Computed values

When a neutral Sn monovacancy in a sheet of InSnSe3 (30-atom supercell, elemental reference states) is calculated with LDA (remark: doubtful: it includes the strain energy of another functional's geometry), the E_f is 1.53 eV.

We ran GGA-PBEsol on a neutral Rh antisite on the Pd site in RhPd2Cu5 (#139) (supercell size: 32 atoms) and found that its D(E) averaged from about 0.4 eV below to about 0.4 eV above EF is 0.982 states/eV per atom.

We ran PET-OMAD-S+D3(BJ) (machine-learned potential) on Al2SnBr6 (R3) and found that its V/N is 29.8 Å³/atom.

When Rb2CdF2Cl2 (#139) is calculated with r²SCAN, the V/N is 23.7 Å³/atom.

We ran r²SCAN on a TiNb2N3(11-20) slab (#187) (t_film = 7.3 Å) and found that its mean distance to the closest neighbouring atom is 2.088 angstrom, its height difference between the highest and lowest nuclei in the film is 5.712 angstrom and its shortest nearest-neighbor distance is 1.955 angstrom.

When a Nb2PtAl3(10-10) slab (#194) (t_film = 9.0 Å) is calculated with HSE, the computed electronic band gap is 0.00 eV.

When a Ba2TaN3(001) slab (#15) (t_film = 13.2 Å) is calculated with HSE, the computed electronic band gap is 2.83 eV.

When BaIn2O4 (#227) is calculated with MACE-MPA-0 (machine-learned potential), the heat of formation is -2.02 eV atom⁻¹.

We ran GGA-PBEsol on Ir21AlCd2 (#71) and found that its D(E) averaged from about 0.4 eV below to about 0.4 eV above EF is 0.882 states/eV per atom and its alloy formation enthalpy from the Fm-3m parent compounds Ir7Cd and Ir7Al is -10.91 meV atom⁻¹.

When Cd4PbSn3S8 (#25) is calculated with r²SCAN, the heat of formation is -0.57 eV atom⁻¹.

When Re at the Mn position in Cu3Au-type Mn3Ge (substituted fraction x = 1/24) is calculated with BEEF-vdW (remark: doubtful: it includes the strain energy of another functional's geometry), the substitutional energy is 0.71 eV.

When the (010) surface of Ca6Pd5Ag (Cmmm) (22.3 Å film) is calculated with r2SCAN+SOC, the computed electronic band gap is 0.00 eV.